DFT results

Compound; Symmetry; System; Functional; Result
Al1 Cd1 N3 Si1; P21; -; HSE06 hybrid DFT; "distance from aluminum to the closest atom in its first coordination shell 1.859 Å; d_max from Al to its first coordination shell 1.914 Å"
Al1 N3 Sc2; C2/m; -; HSE06 hybrid DFT; "distance from aluminum to the closest atom in its first coordination shell 2.062 Å; d_max from Al to its first coordination shell 2.200 Å"
Al1 Cu1 Te2; Pm; -; r2SCAN+D3(BJ); "distance from aluminum to the closest atom in its first coordination shell 2.636 Å; d_max from Al to its first coordination shell 2.758 Å"
ScInAl2N4; P2/m; -; r2SCAN meta-GGA; "distance from aluminum to the closest atom in its first coordination shell 2.069 Å; d_max from Al to its first coordination shell 2.110 Å"
Al2 As3 B3 Sb2; Imm2; P = 8 GPa; r2SCAN meta-GGA; distance from aluminum to the closest atom in its first coordination shell 2.352 Å
Al1 Ga1 S1 Se2; Cc; -; HSE06 hybrid DFT; "distance from aluminum to the closest atom in its first coordination shell 2.192 Å; d_max from Al to its first coordination shell 2.437 Å"